Simulation summary

Calculations on AgAlNiRu (space group F4̄3m) with DFT (PBEsol) yield a density of states within about 0.2 eV of the Fermi level of 1.077 states/eV per atom and a mean Fermi velocity of 2.502 10⁵ m/s.

Calculations on TaTiO4 (space group Cmmm) with DFT (PBE) yield a density of states within about 0.2 eV of the Fermi level of 0.507 states/eV per atom, a spin polarisation near the Fermi level of 63.90 % and a largest spin moment on one atom of 0.414 μB.

With r2SCAN meta-GGA, we obtain for CrCuFe₂Ti₄ (space group R3m) a density of states within about 0.2 eV of the Fermi level of 0.777 states/eV per atom.

Calculations on CdI₃K (space group Pm3̄m) with DFT-LDA yield a density of states within about 0.2 eV of the Fermi level of 0.406 states/eV per atom.

With PW91, we obtain for HfZrCN (space group R3m) (-2% biaxial strain in the (0001) plane) (remark: doubtful: the k-mesh, or the interpolation on it, may be too coarse) a density of states within about 0.2 eV of the Fermi level of 0.246 states/eV per atom and a mean Fermi velocity of 8.353 10⁵ m/s.

Calculations on CoFeMn (space group I4mm) with DFT (PBEsol) (remark: doubtful) yield a density of states within about 0.2 eV of the Fermi level of 1.393 states/eV per atom, a mean Fermi velocity of 2.757 10⁵ m/s, a spin polarisation near the Fermi level of -22.28 % and a largest spin moment on one atom of 1.454 μB.

With DFT (PBEsol), we obtain for TiCoNi2Al2 (space group Amm2) (+0.8% uniaxial strain along [010]) a density of states within about 0.2 eV of the Fermi level of 0.653 states/eV per atom, an energy relative to the unstrained cell of 0.504 meV/atom and a uniaxial stress, positive in tension of 1.569 GPa.

With PBE+D3(BJ), we obtain for 1T-Se₂Ti (space group P3̄m1) a density of states within about 0.2 eV of the Fermi level of 0.316 states/eV per atom and a mean Fermi velocity of 4.185 10⁵ m/s.

Calculations on Au₂MoO₆Ti (space group P4/mmm) (on the lattice of Ag2TiMoO6) with PBEsol+U (remark: doubtful) yield a density of states within about 0.2 eV of the Fermi level of 0.222 states/eV per atom.

Calculations on Al₂Co₂Ti (space group I4mm) (-1% uniaxial strain along [100]) with DFT (PBE) yield a density of states within about 0.2 eV of the Fermi level of 0.699 states/eV per atom.

Calculations on PtPd2NiGe4 (space group Pm) (+1% biaxial strain in the (001) plane, other dimensions held) with DFT (PBE) yield a density of states within about 0.2 eV of the Fermi level of 0.323 states/eV per atom, an energy relative to the unstrained cell of 2.848 meV/atom and a mean in-plane stress, positive in tension of 2.747 GPa.

With r2SCAN meta-GGA, we obtain for VRuSi (space group F-43m) a density of states within about 0.2 eV of the Fermi level of 1.449 states/eV per atom and a mean Fermi velocity of 2.368 10⁵ m/s.